Computed values

Within HSE06 on r2SCAN+rVV10 geometries, a free-standing (001) film of 6 cation layers cut from tetragonal (P42/nmc) Hf0.5Zr0.5O2 (indexed on a 3.6 × 3.6 × 5.2 Å cell, Hf and Zr in alternate planes, bare) (remark: not checked against measurements; the k-mesh can miss a band edge) is found to have an ionization energy averaged over both surfaces of 8.34 eV, a χ (mean of both faces) of 3.15 eV and a theoretical energy band gap (counting any surface states) of 5.19 eV.
a free-standing HfO2 slab (parent phase: polar orthorhombic Pca21, orientation: (001), cation layers: 6) (P ∥ c, OH⁻(ads) on the P+ face and H⁺(ads) on the P− face, 1 of each per 26 Å² cell) was studied in HSE06 on r2SCAN+rVV10 geometries (remark: this method missed its lab check; sensitive to the arrangement of H; the k-mesh can miss a band edge), where its bulk-based ionization potential (IP) of the positive polar face equals 7.68 eV and its IP (bulk VBM, P⁻ surface) equals 7.51 eV.
Within one-shot HSE06 on r2SCAN+rVV10 orbitals and geometries, an m-ZrO2 (011) slab in vacuum (P21/c, 8 cation layers) (3 HF(ads) per side per cell, cell area 38 Å²) (remark: not checked against measurements; sensitive to the arrangement of H; the k-mesh can miss a band edge) is found to have an ionization energy averaged over both surfaces of 8.67 eV, a χ (mean of both faces) of 3.04 eV and a theoretical energy band gap (counting any surface states) of 5.63 eV.